Simulation summary

Task: estimate the PBEsol ΔSCF on r2SCAN+rVV10 geometries result for a surface Rh atom (bonded to 9 Rh, and to 2 C of the adsorbate; 0.2 Å above the adsorbate-free surface's top heavy atom; one of 2 alike) beside intact adsorbed CoCp2 on bare Rh(111) slab (adsorbate coverage of 1.01 per nm²) (remark: its lab check passed, but had no case like this; partly dissociated, with a bond stretched by over 18%; includes a rearrangement of the slab).
Answer: Rh 3d5/2 core-level binding energy relative to EF (calibrated against one experimental peak) 307.16 eV and Rh 3d5/2 CLS relative to the substrate component -0.06 eV